PBEsol predicts that AuCuAg2 (space group P4/mmm) (remark: doubtful: the cell and its end members may not have kept one structure) has an energy of mixing from AuCu3 and AuAg3 in the Pm-3m structure of 55.39 meV/atom.

HSE06 gives a 2D sheet of Sc₂SbAsSTe₅ a computed band gap of 0.78 eV.

r2SCAN gives the (11-20) surface of calcium nickel oxide (CaNiO₃) (space group R-3c) (10.6 Å slab) an ionization energy of 6.49 eV.

r2SCAN gives the (11-20) GaAlAsSb surface (space group R3m) (4.2 Å slab) a mean distance to the nearest neighbour of 2.474 Å, a distance between the film's outermost nuclei of 2.938 Å and a shortest distance between two atoms of 2.386 Å.